Formula	Symmetry	Functional	Result
GdCd<sub>4</sub>O(BO<sub>3</sub>)<sub>3</sub>	No. 8	r²SCAN	energy above hull 6 meV/atom; cohesive energy 5.30 eV/atom; density 6.13 g/cm³
Sr<sub>2</sub>CuO<sub>2</sub>F<sub>2</sub>	No. 139	r2SCAN+U	field gradient Vzz (F) -1.21 ×10²¹ V/m²; field gradient's asymmetry (F) 0.00
Mg<sub>2</sub>Ni<sub>3</sub>IrSi<sub>4</sub>	No. 115	r²SCAN	volume 14.0 Å³/atom
Rb<sub>3</sub>ClF<sub>2</sub>	No. 71	r2SCAN+rVV10	calculated least direct gap 5.52 eV
SrY<sub>2</sub>Ge<sub>2</sub>	No. 127	r²SCAN	interband ε2 (3 eV) 13; interband ε2 (5 eV) 7.5
Sc<sub>4</sub>Rh<sub>2</sub>PdZn	No. 166	r²SCAN	mean Bader charge (Sc) 1.56 e; mean Bader charge (Rh) -1.90 e; mean Bader charge (Pd) -1.52 e; mean Bader charge (Zn) -0.90 e
La<sub>3</sub>Al<sub>3</sub>Ge<sub>2</sub>	No. 63	r²SCAN	bulk modulus 67 GPa
Rh2Ba6AsBr3	C2/m, monoclinic	HSE	calculated band gap 1.23 eV